Calculations on ScInSi2Te6 [R3, No. 146] with r²SCAN yield a volume of 32.7 Å³/atom.

Calculations on NaDyPb2 [P4/mmm, No. 123] with r²SCAN yield a volume of 28.1 Å³/atom.